DFT results

Task: estimate the TASK result for an O vacancy with added 2 H near the interface of SiO2 on the polar faces of 4H-SiC (5.0 Å into the a-SiO2 from interface 1, (0001) Si face of 4H-SiC in contact with SiO2) (remark: one site in one model; one charge is only metastable; the passivant doesn't stay bonded at the defect; the same calculation in HSE06 missed its lab check).
Answer: (+4/+3) charge transition level above the VBM of 4H-SiC -0.54 eV, (+4/+2) charge transition level above the VBM of 4H-SiC -2.22 eV, (+3/+2) charge transition level above the VBM of 4H-SiC -3.90 eV, (+2/0) charge transition level above the VBM of 4H-SiC -0.75 eV and (+1/0) charge transition level above the VBM of 4H-SiC -3.27 eV